First-principles data

adsorbed O3 on Ru(0001) with preadsorbed PF3 at 2.9 per nm², 1.02 nm² surface supercell by optB88-vdW//rev-vdW-DF2 (remark: the same calculation in rev-vdW-DF2 missed its lab check on clean surfaces; an adsorbed state may be short-lived; only a state on top of the layer, and a chemisorbed one may have been missed; it may split as it lands) → adsorption energy (negative if bound) -0.19 eV
SiH3(NMe2) adsorbed on AlN(0001), with three F for every four top Al atoms, coverage 1.00 per nm², intact by rev-vdW-DF2//r2SCAN+rVV10 (remark: not checked against measurements; the slab has an unscreened polarization field; a bond of the surface opens) → adsorption energy (negative if bound) -1.80 eV
NiCp(NO) adsorbed on Si-terminated NiSi2(111) precovered with 5.2 CH3 per nm², 1.15 nm² cell by r2SCAN+rVV10//rev-vdW-DF2 (remark: the same calculation in rev-vdW-DF2 missed its lab check on clean surfaces) → adsorption energy (negative if bound) -1.33 eV, change in adsorption energy from the clean surface (positive if weaker) 0.50 eV
adsorbed Si3H8 on the silicon-terminated (110) surface of Mo3Si already bearing 3.0 CO per square nanometer, 1.35 nm² surface supercell by rev-vdW-DF2 (remark: this method missed its lab check on clean surfaces; it may split as it lands) → adsorption energy (negative if bound) -2.18 eV, change in adsorption energy from the clean surface (positive if weaker) -0.02 eV
Al(CH3CH(CH2)CH3)2F adsorbed on Al-terminated Ni2Al3(10-11) by rev-vdW-DF2 (remark: this method missed its lab check) → adsorption energy (negative if bound) -2.15 eV, formation energy (against Al(s), CH4(g), HF(g) and H2(g)) 1.64 eV
adsorbed RhCl(PF3)2 on Rh(111) with preadsorbed O at 5.1 atoms/nm², 1.57 nm² surface supercell by rev-vdW-DF2 (remark: this method missed its lab check on clean surfaces) → adsorption energy (negative if bound) -2.65 eV
aniline adsorbed on Si(111), with one OH on each top Si atom, coverage 0.87 per nm², intact by RPBE-D3//r2SCAN+rVV10 (remark: not checked against measurements; an idealized termination) → adsorption energy (negative if bound) -0.79 eV
Al(CH3)ClF adsorbed on RuAl(110) exposing both Al and Ru atoms by r2SCAN+rVV10//rev-vdW-DF2 (remark: the same calculation in rev-vdW-DF2 missed its lab check; the slab's lower magnetic state isn't used) → adsorption energy (negative if bound) -2.20 eV, formation energy (against Al(s), CH4(g), HCl(g), HF(g) and H2(g)) -3.99 eV
CH2NCCH adsorbed on Al/Cu-terminated θ-CuAl2(101) by r2SCAN+rVV10//rev-vdW-DF2 (remark: the same calculation in rev-vdW-DF2 missed its lab check) → adsorption energy (negative if bound) -3.00 eV, formation energy (against CH4(g), NH3(g) and H2(g)) 5.02 eV
PH3 adsorbate on a clean amorphous HfO2 substrate, associative (non-dissociative) adsorption at 0.84 nm⁻² by RPBE-D3//r2SCAN+rVV10 (remark: not checked against measurements; one small patch, and a learned potential made the glass) → adsorption energy (negative if bound) -0.93 eV
GaMe3 adsorbed on GaAs(110), with one OH on each top Ga and one H on each top As, associative (non-dissociative) adsorption at 0.74 nm⁻² by ωB97M-V//r2SCAN+rVV10 (remark: not checked against measurements; the surface is metastable, as it has a lower form; at best metastable, as a reacted form is lower in r2SCAN+rVV10) → adsorption energy (negative if bound) -1.07 eV
I* on Ni-terminated delta-Ni2Si(100), axes b < a < c, pre-covered by 5.7 Cl*/nm², 1.05 nm² surface supercell by rev-vdW-DF2 (remark: this method missed its lab check on clean surfaces) → adsorption energy (negative if bound) -2.70 eV, change in adsorption energy from the clean surface (positive if weaker) 0.41 eV
NO adsorbed on GaN(0001) with OH on 3/4 of the top Ga atoms and H2O on the remaining 1/4, associative (non-dissociative) adsorption at 0.95 nm⁻² by HSE06-D3//r2SCAN+rVV10 (remark: not checked against measurements; the slab has an unscreened polarization field; the surface is metastable, as it has a lower form) → adsorption energy (negative if bound) -0.18 eV
adsorbed O2 on Ir(211) with preadsorbed CH2CHCH2 at 1.8 per nm², 1.09 nm² surface supercell by r2SCAN+rVV10//rev-vdW-DF2 (remark: the same calculation in rev-vdW-DF2 missed its lab check on clean surfaces) → adsorption energy (negative if bound) -2.54 eV
CH3F* on Al-terminated NiAl(100) by rev-vdW-DF2 (remark: this method missed its lab check) → adsorption energy (negative if bound) -0.40 eV, formation energy (against CH4(g), HF(g) and H2(g)) 0.71 eV
SiH3N(CH3)2 adsorbed on Si-terminated CoSi2(111) precovered with 4.0 (Cp) per nm², 1.49 nm² cell by RPBE//rev-vdW-DF2 (remark: the same calculation in rev-vdW-DF2 missed its lab check on clean surfaces; an adsorbed state may be short-lived; the layer has a lower arrangement that the search missed) → adsorption energy (negative if bound) 0.28 eV
Si2H6 adsorbed on Si-terminated NbSi2(10-12) precovered with 9.1 Cl per nm², 1.53 nm² cell by RPBE//rev-vdW-DF2 (remark: the same calculation in rev-vdW-DF2 missed its lab check on clean surfaces; the surface itself rearranges; the layer rearranges into a lower form than its reference; an adsorbed state may be short-lived; it may split as it lands; the layer has a lower arrangement that the search missed; the search may have missed a lower arrangement of the layer; may include a further rebuilding of the surface) → adsorption energy (negative if bound) 0.22 eV
adsorbed SiH3Cl on the silicon-terminated (10-12) surface of TaSi2 already bearing 3.9 N(CH3)2 per square nanometer, 1.53 nm² surface supercell by RPBE//rev-vdW-DF2 (remark: the same calculation in rev-vdW-DF2 missed its lab check on clean surfaces; a pose with a barely broken bond is lower; an adsorbed state may be short-lived) → adsorption energy (negative if bound) 0.22 eV
(CH3C5H4)Pt(CH3)3 adsorbed on a bare Ni(111) slab, associative (non-dissociative) adsorption at 1.20 nm⁻² by rev-vdW-DF2 (remark: the same calculation in r2SCAN+rVV10 missed its lab check; partly dissociated, with a bond stretched by over 18%) → adsorption energy (negative if bound) -1.78 eV
O3/anatase-TiO2(001), clean surface, associative (non-dissociative) adsorption at 0.78 nm⁻² by HSE06-D3//r2SCAN+rVV10 (remark: the real surface's reconstruction is left out; the surface is metastable, as it has a lower form; at best metastable, as a reacted form is lower in r2SCAN+rVV10; a bond of the surface opens) → adsorption energy (negative if bound) -1.42 eV
H2O adsorbed on Mo(321) precovered with 7.2 Br per nm², 1.11 nm² cell by optB88-vdW//rev-vdW-DF2 (remark: the same calculation in rev-vdW-DF2 missed its lab check on clean surfaces) → adsorption energy (negative if bound) -0.72 eV, change in adsorption energy from the clean surface (positive if weaker) 0.13 eV
dicobalt hexacarbonyl tert-butylacetylene adsorbed on bare β-Si3N4(0001), associative (non-dissociative) adsorption at 0.67 nm⁻² by RPBE-D3//r2SCAN+rVV10 (remark: not checked against measurements; partly dissociated, with a bond stretched by over 18%; the surface is metastable, as it has a lower form; at best metastable, as a reacted form is lower in r2SCAN+rVV10; a bond of the surface opens) → adsorption energy (negative if bound) -5.92 eV
H2 on Si-terminated tetragonal WSi2(112) with 9.6 preadsorbed N atoms per nm², 1.24 nm² surface supercell by optB88-vdW//rev-vdW-DF2 (remark: the same calculation in rev-vdW-DF2 missed its lab check on clean surfaces; the surface itself rearranges; the layer rearranges into a lower form than its reference; may include a further rebuilding of the surface) → adsorption energy (negative if bound) -0.12 eV, change in adsorption energy from the clean surface (positive if weaker) -0.04 eV
Sc(acac)3 adsorbed on Al/Sc-terminated Al3Sc(111) precovered with 10.3 Sc per nm², 2.03 nm² cell, acac: acetylacetonate by r2SCAN+rVV10//rev-vdW-DF2 (remark: the same calculation in rev-vdW-DF2 missed its lab check on clean surfaces; the surface itself rearranges; may include the slab's own magnetism; it may split as it lands) → adsorption energy (negative if bound) -12.17 eV